Calculated properties

Crystal & Case & Theory & Remark & Result \\
\hline
wz-Al0.75Sc0.25N with a cation-site B concentration of 8.33% & (0001) film at -1% biaxial strain, one quasi-random Al32Sc12B4N48 cell, lowest unconstrained path found for polarization reversal in 48 formula units & r2SCAN+rVV10 & - & cell volume per cation at the saddle point 21.93 Å3; (c/a)_TS 1.584; calculated band gap E_g (at the transition state) 3.06 eV \\
gaseous HfI(NMe2)3⁻ & doublet, anion of: tris(dimethylamido)iodohafnium & ωB97X-D3(BJ) & the ion is at best metastable & Hirshfeld partial charge on hafnium 0.44 e; Hirshfeld partial charge on iodine -0.43 e; lowest charge on any dimethylamino ligand from Hirshfeld population analysis -0.35 e; maximum Hirshfeld group charge q(NMe2) of an individual dimethylamido ligand -0.31 e; net Hirshfeld spin population at the Hf site 0.77; net Hirshfeld spin population at the I site 0.07 \\
pristine W(110) & reaction Mo(cht)(CO)3 → Mo(cht)(CO)3* (between the inhibitors; Mo(cht)(CO)3 = tricarbonyl(cycloheptatriene)molybdenum) at a full inhibitor layer of 3-hexyne (bound by hexyne → C6H9* + ½ H2; 3.4 per nm²), less one molecule per cell,, 1.48 nm² cell & r2SCAN+rVV10 & not checked against measurements & energy of the adsorbed products relative to the separated reactants -3.59 eV \\
Ti substituted at the Ta position in non-crystalline Ta75Si25 & mean over sites & r²SCAN & a learned potential made the glass & Q_B(Ti) 1.09 e; atoms-in-molecules (AIM) volume of Ti 10.5 Å3; local magnetic moment of Ti 0.0 μ_B; nearest-neighbor distance of Ti 2.48 angstrom \\
NH2⁺ + Ta(NH2)3 + 2e⁻ fragmentation channel of gas-phase Ta(NH2)4 under electron impact & - & PBE0-D3(BJ)//ωB97X-D3(BJ) & not checked against measurements & thermochemical threshold E_th(0 K) 15.09 eV \\
amorphous carbon-doped silicon oxide (SiCOH) with a methyl/Si molar ratio of unity (represented by Si22C22O33H66) & reaction Si-O + H2 → Si-H + H-O of one molecule with one Si-O bond, mean over 3 typical bonds & r2SCAN+rVV10 & this method missed its lab check on reaction energies; the glass is a bond-switching model & product-state energy with the free molecule plus empty glass as the zero of energy (negative = more stable) 1.22 eV \\
Cl interstitial in amorphous In-Ga-Zn-O (In:Ga:Zn = 1:3:6) & at a site where it rests at charge -1 as a chloride ion, with Cl bonded to Zn at 2.53 Å, Ga at 2.58 Å, Zn at 2.71 Å, Zn at 2.77 Å, In at 2.84 Å, Fermi level at the conduction band minimum, against ½Cl2 & r²SCAN & a learned potential made the glass; not checked against measurements; one site in one model & defect formation energy, q = -1 -0.90 eV \\
V_O with added F near the a-HfO2/a-InGa3Zn2O8 interface & 0.2 Å into the amorphous HfO2 from interface 1 & HSE06 & one site in one model; includes a wider rearrangement of the stack; a lower structure may be missing; not checked against measurements & E_b (positive if bound) vs. interstitial F 4.0 Å into amorphous HfO2, E_F at the valence band maximum of amorphous InGa3Zn2O8 -2.34 eV; binding energy versus interstitial F 4.0 Å into amorphous HfO2, positive if bound, E_F at the center of the a-InGa3Zn2O8 band gap 0.52 eV; binding energy (positive if bound) relative to interstitial F 4.0 Å into the amorphous HfO2, Fermi level at the CBM of amorphous InGa3Zn2O8 0.70 eV \\
one Bi atom on free-standing pristine monolayer GaS & where it lands, in a periodic sheet of 64 atoms & HSE06+rVV10 on r2SCAN+rVV10 geometries & - & HOMO level, with the atom-side vacuum level as zero -5.58 eV; bottom empty electronic level, measured from the vacuum level on the side where the atom sits -3.63 eV \\
perovskite-structured CaZrO3 & stress-free, space group Pnma & r2SCAN+rVV10 & not checked against measurements & average Ca bond length 2.438 angstrom; ECN of Ca 6.3; average Zr bond length 2.098 angstrom; ECN of Zr 6 \\
CO adsorbed on Ni/Si-terminated NiSi(111) & - & rev-vdW-DF2 & this method missed its lab check & surface binding energy of the adsorbate, E_b (negative if bound) -1.01 eV; formation energy relative to CH4(g), H2O(g) and H2(g) 1.74 eV \\
one Li atom on free-standing pristine monolayer 1T-HfS2 & where it lands & r2SCAN+rVV10 & - & Q_B(Li) 0.91 e; closest Li–S distance 2.39 angstrom \\
bare Mo(110) & MoCl5 adsorbed on a full inhibitor layer of N,N-dimethylaniline (bound by PhNMe2 → C8H10N* + ½ H2; 2.0 per nm²), 1.54 nm² cell, gas at 10 Pa & transition-state theory on rev-vdW-DF2//r2SCAN+rVV10 & not checked against measurements; with estimated vibrations & log10 θ_eq of the intact molecule at 400 °C, neglecting reactions 0.0 \\
α-Al2O3(0001) hydroxylated to 15.3 bridge-bonded OH per nm² & ordered monolayer of the aminosilane C16H21NSi (O-H* + R-SiMe2(NMe2) → O-SiMe2R* + HNMe2, R = biphenyl-4-yl), 3.41 molecules per nm², 2 per cell & r2SCAN+rVV10 on rev-vdW-DF2 geometries & this kind of calculation missed its lab check; such changes were mostly too negative; includes a rearrangement of the surface & coating-induced vacuum level shift without band bending 0.75 eV \\
gaseous Mo(C2Me2)(CO)4 & name: (2-butyne)tetracarbonylmolybdenum & ωB97M-V without VV10//ωB97X-D3(BJ) & - & total dipole moment 3.61 D \\
gaseous ZrCpBr⁻ & quartet, anion of: bromo(cyclopentadienyl)zirconium & PBE0-D3(BJ)//ωB97X-D3(BJ) & the doublet is spin-contaminated, so the true gap may differ much; a ground state's spin is unsure & change in electronic energy from quartet to doublet 0.24 eV \\